Relaxed structures from a DFT study of interstitial H near the interface of amorphous SiO2 on β-Ga2O3(-201)

They can include metastable forms and reference structures, such as a clean host or a free molecule. Learned potentials proposed many of the starting structures, and made any amorphous part.

A periodic cell (Ga60HO156Si33, net moment 1 μB), relaxed in r2SCAN:
250
Lattice="10.5862 0 0 0.3246 10.5813 0 0 0 27.0751" pbc="T T T"
Ga 4.103 6.852 0.318
Ga 8.008 0.613 0.41
H 4.9 10.354 0.439
Ga 10.273 2.899 0.624
Ga 1.771 4.77 0.669
O 9.804 1.106 0.848
O 3.53 5.169 0.828
O 5.838 7.164 0.905
O 8.082 9.401 0.905
O 1.45 3.024 1.081
O 8.982 6.542 1.062
O 2.108 0.341 1.214
O 10.78 8.889 1.27
O 6.942 1.654 1.441
O 3.042 8.03 1.389
Ga 6.462 8.776 1.385
O 5.171 10.125 1.375
O 4.145 2.372 1.487
O 6.309 4.46 1.461
O 9.094 3.868 1.574
O 0.85 5.979 1.676
Ga 4.564 4.112 2.213
Ga 0.135 0.094 2.314
Ga 7.479 3.253 2.333
Ga 6.611 6.077 2.337
Ga 9.084 8.443 2.282
Ga 2.482 2.114 2.399
Ga 5.346 1.299 2.461
Ga 1.483 7.535 2.45
Ga 3.469 9.609 2.482
Ga 9.721 5.453 2.553
O 7.244 7.973 2.987
O 0.827 1.53 3.32
O 1.707 9.322 3.347
O 9.53 10.042 3.282
O 3.55 0.725 3.44
O 3 3.682 3.391
O 5.091 5.686 3.38
O 10.082 7.273 3.427
O 5.808 2.898 3.498
O 7.974 5.283 3.458
O 6.374 0.051 3.574
O 4.612 8.544 3.597
O 8.562 2.259 3.655
O 0.167 4.369 3.733
O 2.356 6.533 3.785
Ga 8.034 0.595 4.19
Ga 10.252 2.679 4.23
Ga 1.874 4.818 4.261
Ga 4.078 6.892 4.271
Ga 6.249 9.01 4.313
Ga 3.42 0.941 5.316
Ga 5.601 3.099 5.314
Ga 7.781 5.235 5.314
Ga 9.94 7.328 5.307
Ga 1.536 9.431 5.262
O 3.237 9.831 5.822
O 5.112 1.402 5.862
O 7.298 3.559 5.883
O 9.475 5.651 5.901
O 1.04 7.768 5.863
O 0.047 0.056 6.018
O 6.582 6.436 6.019
O 8.717 8.523 5.99
O 7.877 0.72 6.057
O 2.263 2.152 6.076
O 10.099 2.821 6.093
O 4.433 4.276 6.09
O 1.689 4.923 6.115
O 3.863 7.052 6.107
O 6.013 9.178 6.112
Ga 0.703 1.571 7.101
Ga 8.307 2.469 7.099
Ga 2.897 3.678 7.139
Ga 10.512 4.553 7.13
Ga 5.056 5.807 7.12
Ga 2.088 6.674 7.102
Ga 7.204 7.931 7.131
Ga 4.235 8.813 7.14
Ga 9.386 10.05 7.054
Ga 6.097 0.374 7.151
O 9.498 1.223 8.097
O 3.283 5.43 8.132
O 0.545 6.087 8.148
O 5.45 7.556 8.112
O 2.685 8.214 8.119
O 7.62 9.686 8.098
O 4.853 10.369 8.13
O 6.778 1.888 8.19
O 1.114 3.32 8.171
O 8.961 3.953 8.198
O 1.71 0.494 8.327
O 6.105 4.73 8.329
O 8.255 6.82 8.304
O 10.414 8.958 8.256
O 3.927 2.62 8.385
Ga 9.945 7.286 8.848
Ga 7.781 5.154 8.933
Ga 1.513 9.403 8.876
Ga 3.38 0.957 8.997
Ga 5.6 3.078 8.993
Ga 9.338 1.365 9.943
Ga 3.124 5.543 9.989
Ga 5.267 7.687 9.977
Ga 7.425 9.84 9.97
Ga 0.95 3.441 10.051
O 6.991 8.109 10.422
O 9.149 10.268 10.424
O 4.819 5.983 10.489
O 0.41 1.785 10.598
O 2.631 3.896 10.629
O 9.816 7.326 10.703
O 4.181 8.94 10.694
O 1.314 9.444 10.71
O 5.97 0.386 10.837
O 3.145 1.164 10.809
O 5.604 3.255 10.85
O 7.654 5.216 10.807
O 2.023 6.791 10.773
O 10.353 4.592 10.948
O 8.309 2.308 11.288
Ga 7.976 7.057 11.626
Ga 10.216 9.191 11.622
Ga 0.493 6.198 11.703
Ga 5.737 4.942 11.824
Ga 2.69 8.389 11.754
Ga 1.484 0.716 11.921
Ga 6.417 1.858 11.999
Ga 3.544 2.818 12.028
Ga 8.768 4.155 12.008
Ga 4.66 10.47 11.972
O 8.646 8.667 12.486
O 10.379 0.181 12.668
O 6.366 6.496 12.65
O 2.936 10.02 12.709
O 4.755 1.604 12.812
O 0.694 7.878 12.843
Ga 9.121 1.425 12.939
O 1.927 2.323 12.948
O 4.197 4.436 12.863
O 1.415 5.176 13.032
O 8.966 5.968 12.969
O 3.648 7.304 13.013
O 6.969 3.712 13.19
O 5.694 9.396 13.202
O 7.475 0.767 13.37
O 9.681 3.119 13.374
Ga 3.091 5.704 13.6
Ga 7.474 9.534 13.56
Ga 5.378 7.658 13.73
Ga 0.84 3.555 13.753
Si 8.403 6.597 14.441
Si 0.55 7.904 14.474
O 7.373 7.871 14.554
Si 6.976 3.892 14.844
O 0.862 9.402 14.957
O 1.659 6.884 15.075
O 9.77 7.247 15.065
O 7.785 5.277 15.188
O 4.808 7.268 15.414
O 7.645 2.575 15.537
O 5.487 3.992 15.521
O 0.735 4.208 15.468
O 9.232 0.4 15.631
O 3.134 5.176 15.669
Si 1.496 5.519 15.963
Si 0.469 10.463 16.1
O 1.116 1.177 16.294
Si 8.081 1.285 16.396
O 3.219 2.804 16.438
Si 4.163 4.109 16.418
Si 4.824 8.064 16.772
O 6.825 0.383 16.898
O 3.878 9.408 16.855
O 6.348 8.513 17.172
Si 2.083 2.036 17.299
O 0.938 5.967 17.388
O 0.504 9.584 17.448
O 8.879 1.734 17.722
O 4.46 4.589 17.946
O 4.21 7.167 17.999
Si 6.721 9.832 18.014
O 2.962 1.082 18.239
O 8.062 4.165 18.181
O 1.256 2.992 18.325
Si 3.78 10.145 18.308
O 9.111 6.457 18.69
Si 4.84 5.932 18.809
O 6.442 6.156 18.805
Si 10.733 6.304 18.758
O 5.335 10.183 18.843
Si 8.413 2.749 18.867
Si 0.981 9.235 18.951
O 7.97 9.573 19.028
Si 7.869 5.495 19.091
O 2.571 9.457 19.171
O 0.717 7.69 19.313
O 7.04 2.223 19.567
Si 0.581 3.481 19.726
O 0.495 5.093 19.754
O 10.541 10.133 19.848
O 9.677 2.861 19.866
O 4.278 5.923 20.33
Si 8.99 9.835 20.269
O 7.868 5.013 20.638
O 8.104 0.494 21.121
Si 6.934 1.587 21.063
O 1.377 3.091 21.056
O 5.491 0.901 21.319
O 9.08 8.59 21.309
O 3.316 10.316 21.74
Si 4.369 5.627 21.936
Si 7.278 4.391 22.017
O 7.309 2.773 22.089
Si 4.123 0.865 22.177
O 3.528 2.345 22.158
O 5.713 4.76 22.175
Si 2.314 3.379 22.333
O 3.006 4.839 22.348
O 0.871 8.821 22.539
Si 9.806 8.69 22.763
Si 2.137 9.826 22.809
O 4.496 6.919 22.915
O 1.14 0.638 23.243
O 8.249 4.958 23.168
O 9.259 10.038 23.501
O 9.311 7.379 23.577
O 4.506 0.593 23.731
O 1.451 3.131 23.713
O 3.022 9.269 24.046
Si 8.259 6.255 24.133
O 6.723 6.691 24.25
Si 0.898 1.752 24.366
Si 5.209 7.218 24.374
O 5.51 8.811 24.624
Si 4.385 9.933 24.637
O 9.916 1.623 24.76
Si 8.984 0.261 24.904
O 8.701 5.823 25.608
O 4.274 6.729 25.581
O 7.668 0.731 25.685
O 1.69 1.416 25.761
O 9.93 9.708 25.903
O 4.084 10.47 26.168
O 0.226 7.234 26.296
O 1.796 9.372 26.327
Si 2.212 0.176 26.663
O 10.714 4.641 26.688
Si 0.36 8.778 26.695
Si 9.786 6.042 26.765

A periodic cell (Ga60HO156Si33, charge -2, net moment 1 μB), relaxed in r2SCAN:
250
Lattice="10.5862 0 0 0.3246 10.5813 0 0 0 27.0751" pbc="T T T"
Ga 4.22 6.791 0.349
Ga 8.044 0.587 0.394
Ga 1.937 4.831 0.361
Ga 10.285 2.954 0.634
O 9.824 1.127 0.804
O 5.928 7.167 0.949
O 8.103 9.384 0.903
O 1.485 3.125 0.996
O 3.656 5.209 1.063
O 8.893 6.482 1.134
O 2.048 0.301 1.184
O 10.773 8.835 1.25
O 6.981 1.62 1.432
O 3.106 7.992 1.364
Ga 6.436 8.842 1.382
O 4.169 2.389 1.468
O 6.409 4.445 1.508
O 5.169 10.101 1.517
O 0.89 5.895 1.564
O 9.187 3.761 1.819
Ga 0.205 0.074 2.245
Ga 2.49 2.167 2.325
Ga 4.641 4.095 2.261
Ga 9.095 8.429 2.291
Ga 5.331 1.2 2.351
Ga 7.499 3.186 2.377
Ga 6.715 6.082 2.354
Ga 1.551 7.445 2.362
Ga 3.559 9.588 2.426
Ga 9.807 5.426 2.548
O 7.28 8.007 3.018
O 0.823 1.562 3.24
O 1.753 9.282 3.297
O 9.588 10.038 3.255
O 3.508 0.737 3.422
O 10.146 7.253 3.404
O 5.822 2.842 3.481
O 3.067 3.617 3.461
O 8.053 5.343 3.516
O 5.223 5.655 3.473
O 6.399 0.076 3.647
O 4.593 8.52 3.678
O 8.54 2.233 3.754
O 0.212 4.4 3.813
O 2.395 6.499 3.767
Ga 8.079 0.541 4.196
Ga 10.258 2.692 4.172
Ga 1.94 4.784 4.252
Ga 4.12 6.844 4.263
Ga 6.246 9.019 4.288
Ga 1.585 9.388 5.191
Ga 3.441 0.929 5.267
Ga 5.626 3.063 5.285
Ga 7.811 5.214 5.328
Ga 9.987 7.284 5.274
O 3.252 9.828 5.839
O 5.117 1.387 5.887
O 7.306 3.544 5.91
O 1.075 7.746 5.86
O 0.094 0.004 5.993
O 9.497 5.643 5.952
O 8.768 8.479 5.99
O 7.912 0.673 6.073
O 2.296 2.122 6.083
O 10.132 2.792 6.072
O 4.475 4.238 6.105
O 1.736 4.903 6.121
O 6.62 6.401 6.066
O 3.889 7.015 6.111
O 6.048 9.146 6.108
Ga 9.435 10.007 7.03
Ga 6.128 0.338 7.13
Ga 0.736 1.529 7.061
Ga 8.346 2.431 7.072
Ga 2.932 3.645 7.128
Ga 10.555 4.518 7.113
Ga 5.088 5.776 7.12
Ga 2.124 6.648 7.088
Ga 7.24 7.904 7.123
Ga 4.264 8.787 7.115
O 9.544 1.182 8.073
O 3.319 5.401 8.137
O 5.473 7.535 8.114
O 2.721 8.182 8.127
O 7.65 9.646 8.097
O 4.891 10.331 8.141
O 6.819 1.845 8.197
O 1.145 3.289 8.164
O 8.998 3.911 8.201
O 0.589 6.053 8.162
O 1.728 0.475 8.335
O 8.274 6.801 8.335
O 10.439 8.933 8.269
O 3.949 2.599 8.402
O 6.123 4.707 8.359
Ga 9.977 7.251 8.836
Ga 7.815 5.116 8.922
Ga 1.544 9.376 8.862
Ga 3.408 0.926 8.98
Ga 5.636 3.038 8.982
Ga 9.349 1.355 9.908
Ga 0.962 3.414 10.031
Ga 3.143 5.516 9.977
Ga 5.282 7.669 9.962
Ga 7.44 9.822 9.952
O 6.997 8.1 10.446
O 9.158 10.264 10.438
O 4.826 5.974 10.511
O 0.413 1.768 10.611
O 2.635 3.879 10.643
O 9.837 7.305 10.702
O 4.201 8.915 10.708
O 1.334 9.418 10.708
O 3.163 1.136 10.803
O 7.668 5.192 10.811
O 2.053 6.762 10.793
O 5.988 0.355 10.851
O 5.611 3.225 10.852
O 10.373 4.568 10.953
O 8.317 2.29 11.288
Ga 7.995 7.032 11.616
Ga 10.23 9.169 11.609
Ga 0.509 6.175 11.693
Ga 5.759 4.918 11.812
Ga 2.706 8.369 11.752
Ga 1.499 0.689 11.907
Ga 6.427 1.834 12
Ga 3.564 2.785 12.007
Ga 8.789 4.13 11.999
Ga 4.676 10.444 11.968
O 8.67 8.635 12.499
O 10.399 0.149 12.675
O 6.385 6.464 12.667
O 2.95 9.997 12.713
O 4.768 1.576 12.819
O 0.706 7.846 12.849
Ga 9.137 1.399 12.896
O 4.219 4.403 12.866
O 1.949 2.294 12.951
O 1.415 5.158 13.049
O 8.972 5.941 12.977
O 3.654 7.292 13.038
O 6.968 3.687 13.202
O 5.703 9.375 13.221
O 7.496 0.747 13.381
O 9.69 3.091 13.378
Ga 3.105 5.672 13.557
Ga 7.489 9.513 13.551
Ga 0.852 3.521 13.743
Ga 5.394 7.631 13.732
Si 8.402 6.571 14.437
Si 0.55 7.87 14.474
O 7.381 7.849 14.565
Si 6.974 3.872 14.845
O 0.858 9.373 14.959
O 1.658 6.866 15.101
O 9.771 7.216 15.071
O 7.783 5.255 15.199
O 4.831 7.233 15.425
O 5.487 3.963 15.538
O 0.75 4.17 15.47
O 7.642 2.557 15.55
O 9.223 0.362 15.659
O 3.137 5.155 15.707
Si 1.499 5.489 15.963
Si 0.464 10.43 16.098
O 1.11 1.147 16.294
Si 8.069 1.26 16.395
Si 4.165 4.085 16.433
O 3.224 2.774 16.466
Si 4.833 8.028 16.779
O 6.806 0.364 16.897
O 3.885 9.373 16.858
O 6.351 8.483 17.195
Si 2.071 2.006 17.302
O 0.914 5.921 17.39
O 0.511 9.548 17.445
O 8.85 1.714 17.732
O 4.48 4.556 17.964
O 4.215 7.134 18.007
Si 6.715 9.816 18.019
O 2.936 1.039 18.245
O 8.004 4.139 18.221
O 1.233 2.951 18.329
Si 3.774 10.109 18.308
O 9.098 6.409 18.722
Si 4.832 5.902 18.831
Si 10.722 6.262 18.763
O 5.327 10.165 18.845
Si 8.374 2.717 18.881
O 6.432 6.145 18.871
Si 0.98 9.195 18.947
O 7.969 9.572 19.028
Si 7.852 5.463 19.147
O 2.571 9.402 19.164
O 0.705 7.652 19.307
O 7.014 2.172 19.589
Si 0.557 3.44 19.73
O 0.494 5.054 19.76
O 10.547 10.107 19.836
O 9.645 2.839 19.866
O 4.24 5.879 20.335
Si 8.998 9.812 20.268
O 7.868 4.981 20.694
O 8.135 0.474 21.128
Si 6.931 1.535 21.09
O 1.328 3.03 21.06
O 5.516 0.803 21.349
O 9.08 8.545 21.272
O 3.336 10.232 21.696
Si 4.328 5.575 21.945
O 3.527 2.283 22.022
O 7.28 2.729 22.11
Si 7.257 4.35 22.07
Si 4.111 0.802 22.154
O 5.685 4.72 22.177
Si 2.308 3.291 22.313
O 2.979 4.757 22.326
O 0.883 8.752 22.462
Si 9.827 8.612 22.724
Si 2.144 9.755 22.765
O 4.389 6.87 22.911
O 1.141 0.572 23.161
O 8.224 4.87 23.246
O 9.387 7.256 23.484
O 9.253 9.927 23.486
O 4.407 0.604 23.729
O 1.491 3.021 23.702
O 6.727 6.794 23.884
O 3 9.203 24.01
Si 8.222 6.27 24.079
Si 0.897 1.644 24.336
Si 5.228 7.228 24.298
O 5.499 8.825 24.496
Si 4.344 9.908 24.632
O 9.901 1.546 24.651
Si 8.99 0.189 24.878
O 8.403 6.066 25.645
O 4.486 6.689 25.601
O 7.682 0.668 25.66
O 1.642 1.259 25.725
O 9.971 9.673 25.878
H 2.117 5.193 25.959
O 4.057 10.376 26.144
O 10.647 7.147 26.299
O 1.798 9.217 26.332
O 10.206 4.499 26.618
Si 2.211 0.042 26.652
Si 0.333 8.674 26.683
Si 9.567 5.983 26.767

A periodic cell (Ga60HO156Si33, charge +1), relaxed in r2SCAN:
250
Lattice="10.5862 0 0 0.3246 10.5813 0 0 0 27.0751" pbc="T T T"
Ga 4.101 6.84 0.318
Ga 8.007 0.6 0.401
H 4.885 10.337 0.431
Ga 10.273 2.895 0.632
Ga 1.764 4.764 0.677
O 3.519 5.165 0.847
O 9.798 1.108 0.855
O 5.832 7.156 0.923
O 8.076 9.392 0.919
O 1.446 3.019 1.091
O 8.974 6.54 1.071
O 2.095 0.33 1.22
O 10.778 8.888 1.276
O 6.942 1.636 1.441
O 3.041 8.021 1.394
Ga 6.457 8.768 1.391
O 5.163 10.112 1.372
O 4.142 2.359 1.487
O 6.303 4.45 1.463
O 9.084 3.861 1.571
O 0.843 5.975 1.681
Ga 4.559 4.099 2.214
Ga 0.138 0.084 2.303
Ga 7.474 3.238 2.325
Ga 6.608 6.065 2.339
Ga 9.083 8.434 2.282
Ga 2.481 2.099 2.397
Ga 1.479 7.53 2.45
Ga 5.344 1.286 2.455
Ga 3.467 9.599 2.478
Ga 9.716 5.447 2.552
O 7.24 7.97 3
O 0.824 1.514 3.319
O 1.709 9.31 3.349
O 9.533 10.037 3.279
O 3.551 0.71 3.438
O 2.999 3.666 3.393
O 5.093 5.672 3.385
O 10.077 7.268 3.428
O 5.807 2.882 3.494
O 7.972 5.282 3.456
O 6.378 0.037 3.567
O 8.563 2.25 3.646
O 4.611 8.53 3.59
O 0.167 4.355 3.722
O 2.354 6.521 3.777
Ga 8.035 0.589 4.179
Ga 10.252 2.669 4.223
Ga 1.872 4.807 4.253
Ga 4.073 6.879 4.265
Ga 6.24 9.006 4.305
Ga 3.425 0.928 5.317
Ga 5.605 3.087 5.311
Ga 7.783 5.224 5.313
Ga 9.942 7.317 5.308
Ga 1.539 9.419 5.263
O 5.12 1.386 5.846
O 1.044 7.754 5.847
O 3.243 9.815 5.807
O 7.305 3.545 5.866
O 9.481 5.636 5.882
O 0.049 0.045 6.007
O 7.883 0.706 6.042
O 6.584 6.428 6.004
O 8.718 8.514 5.974
O 2.265 2.139 6.062
O 10.104 2.807 6.081
O 4.437 4.264 6.079
O 1.692 4.91 6.104
O 3.866 7.039 6.096
O 6.02 9.161 6.095
Ga 9.387 10.04 7.049
Ga 6.101 0.364 7.144
Ga 0.705 1.561 7.098
Ga 8.31 2.459 7.091
Ga 2.899 3.667 7.133
Ga 10.516 4.542 7.122
Ga 5.058 5.796 7.114
Ga 2.091 6.661 7.096
Ga 7.207 7.919 7.125
Ga 4.237 8.798 7.134
O 9.499 1.214 8.088
O 3.286 5.418 8.121
O 0.544 6.078 8.127
O 5.454 7.546 8.098
O 2.683 8.204 8.099
O 7.622 9.676 8.083
O 4.854 10.359 8.105
O 6.777 1.882 8.165
O 1.117 3.308 8.157
O 8.962 3.946 8.175
O 10.421 8.941 8.23
O 1.719 0.476 8.303
O 6.115 4.715 8.305
O 8.266 6.804 8.279
O 3.936 2.602 8.362
Ga 9.95 7.275 8.843
Ga 7.786 5.146 8.925
Ga 1.515 9.391 8.868
Ga 3.384 0.943 8.987
Ga 5.602 3.07 8.982
Ga 9.35 1.344 9.944
Ga 0.961 3.427 10.047
Ga 3.132 5.53 9.986
Ga 5.274 7.67 9.973
Ga 7.435 9.821 9.965
O 7.004 8.086 10.392
O 9.165 10.241 10.392
O 4.833 5.96 10.463
O 0.427 1.765 10.568
O 2.646 3.875 10.605
O 2.023 6.779 10.748
O 9.824 7.31 10.688
O 4.182 8.927 10.669
O 1.319 9.428 10.694
O 5.976 0.378 10.806
O 3.152 1.148 10.792
O 5.62 3.244 10.83
O 7.667 5.202 10.789
O 10.361 4.578 10.926
O 8.321 2.291 11.269
Ga 7.981 7.044 11.617
Ga 10.225 9.176 11.615
Ga 0.5 6.183 11.697
Ga 2.696 8.372 11.743
Ga 5.741 4.926 11.821
Ga 1.491 0.704 11.911
Ga 6.428 1.844 11.981
Ga 3.548 2.809 12.025
Ga 8.775 4.14 11.995
Ga 4.667 10.458 11.957
O 8.645 8.66 12.461
O 10.383 0.173 12.644
O 6.37 6.487 12.625
O 2.943 10.005 12.69
O 4.764 1.592 12.789
O 4.198 4.428 12.847
O 0.702 7.868 12.827
O 1.929 2.312 12.927
Ga 9.128 1.411 12.955
O 1.43 5.158 13.009
O 8.976 5.955 12.95
O 3.659 7.284 12.986
O 6.976 3.7 13.168
O 5.705 9.379 13.171
O 7.478 0.75 13.345
O 9.692 3.108 13.355
Ga 3.097 5.698 13.614
Ga 7.481 9.518 13.552
Ga 0.85 3.546 13.746
Ga 5.384 7.646 13.718
Si 8.415 6.581 14.429
Si 0.561 7.895 14.463
O 7.382 7.855 14.532
Si 6.981 3.877 14.83
O 0.87 9.393 14.944
O 9.78 7.236 15.046
O 1.67 6.867 15.051
O 7.794 5.261 15.166
O 4.809 7.259 15.396
O 7.65 2.556 15.511
O 5.492 3.983 15.501
O 0.739 4.202 15.454
O 9.245 0.4 15.606
O 3.142 5.165 15.654
Si 1.503 5.509 15.957
Si 0.478 10.456 16.091
O 1.129 1.167 16.28
Si 8.091 1.274 16.385
O 3.224 2.797 16.423
Si 4.173 4.098 16.41
Si 4.83 8.052 16.761
O 3.884 9.395 16.843
O 6.84 0.363 16.883
O 6.357 8.498 17.152
Si 2.095 2.024 17.291
O 0.942 5.964 17.375
O 0.504 9.578 17.438
O 8.889 1.73 17.706
O 4.47 4.58 17.935
O 4.218 7.152 17.984
Si 6.731 9.814 18.003
O 2.982 1.073 18.224
O 8.062 4.154 18.175
O 1.267 2.978 18.316
Si 3.79 10.133 18.296
O 9.119 6.442 18.686
Si 4.847 5.923 18.805
O 6.448 6.147 18.805
Si 10.741 6.294 18.753
O 5.346 10.164 18.83
Si 8.421 2.738 18.858
Si 0.985 9.227 18.943
O 7.978 9.555 19.02
Si 7.875 5.482 19.087
O 2.575 9.454 19.159
O 0.725 7.681 19.302
O 7.051 2.203 19.557
Si 0.592 3.468 19.717
O 0.512 5.081 19.742
O 10.543 10.12 19.844
O 9.686 2.85 19.855
O 4.281 5.918 20.326
Si 8.992 9.819 20.265
O 7.877 4.999 20.634
O 1.386 3.075 21.05
O 8.098 0.472 21.121
Si 6.934 1.573 21.055
O 5.485 0.897 21.31
O 9.085 8.576 21.31
O 3.314 10.303 21.752
Si 4.37 5.617 21.931
Si 7.279 4.378 22.009
O 7.309 2.76 22.081
Si 4.127 0.851 22.18
O 3.523 2.327 22.189
O 5.716 4.755 22.17
Si 2.313 3.369 22.331
O 3.007 4.827 22.344
O 0.871 8.806 22.552
Si 9.805 8.676 22.764
Si 2.135 9.814 22.817
O 4.49 6.904 22.926
O 8.244 4.947 23.168
O 1.133 0.621 23.261
O 9.263 10.026 23.509
O 9.301 7.372 23.588
O 4.528 0.563 23.731
O 1.44 3.126 23.712
Si 8.251 6.241 24.131
O 3.02 9.262 24.06
O 6.715 6.67 24.271
Si 0.892 1.748 24.366
Si 5.201 7.196 24.383
Si 4.388 9.919 24.643
O 5.5 8.785 24.668
O 9.912 1.619 24.777
Si 8.981 0.255 24.902
O 8.697 5.808 25.612
O 4.263 6.7 25.593
O 7.663 0.724 25.688
O 1.678 1.418 25.774
O 9.917 9.709 25.924
O 4.081 10.47 26.178
O 0.222 7.225 26.312
O 1.792 9.366 26.336
Si 2.205 0.174 26.66
O 10.706 4.63 26.704
Si 0.355 8.773 26.695
Si 9.774 6.035 26.766
